r2SCAN gives Sc3Hf2N5 [R-3m, No. 166] an elastic shear modulus of 183 GPa and a modulus of elasticity of 436 GPa.
r2SCAN predicts that BaGa2Se4 [Cccm, No. 66] has an elastic shear modulus of 17 GPa and a modulus of elasticity of 43 GPa.